Computed values

FePd (R-3m, rhombohedral), (11-20) slab, thickness t = 5.4 Å | DFT (PBEsol) | mean distance to the nearest neighbour 2.488 Å | distance between the film's outermost nuclei 4.030 Å | shortest distance between two atoms 2.409 Å
LuTaO4 (P2/c, monoclinic), (001) slab, thickness t = 10.5 Å | DFT (PBE) | mean distance to the nearest neighbour 1.941 Å | distance between the film's outermost nuclei 9.592 Å | shortest distance between two atoms 1.828 Å
SiAl2 (P-3m1), (10-10) surface, 12.3 Å film | DFT (PBE) | mean distance to the nearest neighbour 2.688 Å | distance between the film's outermost nuclei 11.40 Å | shortest distance between two atoms 2.631 Å
ordered Zr0.5Ti0.5O2 (I-4m2, tetragonal), (100) slab, thickness t = 5.9 Å | DFT (PBE) | mean distance to the nearest neighbour 1.906 Å | distance between the film's outermost nuclei 4.869 Å | shortest distance between two atoms 1.754 Å
Bi2O2Te (I4/mmm), (101) surface, 11.4 Å film | DFT (PBEsol) | mean distance to the nearest neighbour 2.403 Å | distance between the film's outermost nuclei 9.692 Å | shortest distance between two atoms 2.162 Å
SrAuSi3 (I4mm), (100) surface, 4.4 Å film | r2SCAN meta-GGA | mean distance to the nearest neighbour 2.654 Å | distance between the film's outermost nuclei 2.645 Å | shortest distance between two atoms 2.464 Å
hexagonal close-packed Zr, (0001) slab, thickness t = 7.7 Å | DFT (PBEsol) | mean distance to the nearest neighbour 3.079 Å | distance between the film's outermost nuclei 4.943 Å | shortest distance between two atoms 3.079 Å
Ta2W (Fmmm, orthorhombic), (100) slab, thickness t = 9.7 Å | DFT (PBEsol) | mean distance to the nearest neighbour 2.662 Å | distance between the film's outermost nuclei 7.871 Å | shortest distance between two atoms 2.615 Å
ordered W0.5Mo0.5Si2 (Imma, orthorhombic), (110) slab, thickness t = 7.8 Å | DFT (PBEsol) | mean distance to the nearest neighbour 2.463 Å | distance between the film's outermost nuclei 7.274 Å | shortest distance between two atoms 2.358 Å
Be3Ni (I4/mmm, tetragonal), (100) slab, thickness t = 6.3 Å | DFT (PBEsol) | mean distance to the nearest neighbour 2.166 Å | distance between the film's outermost nuclei 4.617 Å | shortest distance between two atoms 2.148 Å
orthorhombic MnP, (100) slab, thickness t = 7.8 Å | DFT (PBE) | mean distance to the nearest neighbour 2.292 Å | distance between the film's outermost nuclei 7.230 Å | shortest distance between two atoms 2.282 Å
SnSi3CGe3 (Cm, monoclinic), (010) slab, thickness t = 3.8 Å | DFT (PBE) | mean distance to the nearest neighbour 2.141 Å | distance between the film's outermost nuclei 3.609 Å | shortest distance between two atoms 1.787 Å
Cr2NCl (P3m1, trigonal), (11-20) slab, thickness t = 6.3 Å | DFT (PBEsol) (remark: doubtful) | mean distance to the nearest neighbour 1.908 Å | distance between the film's outermost nuclei 6.687 Å | shortest distance between two atoms 1.703 Å
BeCoNiGe (F-43m, cubic), (110) slab, thickness t = 5.8 Å | DFT (PBEsol) | mean distance to the nearest neighbour 2.298 Å | distance between the film's outermost nuclei 4.345 Å | shortest distance between two atoms 2.225 Å
zinc-blende InSb, (110) slab, thickness t = 11.5 Å | r2SCAN meta-GGA | mean distance to the nearest neighbour 2.827 Å | distance between the film's outermost nuclei 9.827 Å | shortest distance between two atoms 2.808 Å
Cd2ZnTe3 (I-4m2, tetragonal), (100) slab, thickness t = 9.0 Å | DFT (PBEsol) | mean distance to the nearest neighbour 2.681 Å | distance between the film's outermost nuclei 7.273 Å | shortest distance between two atoms 2.584 Å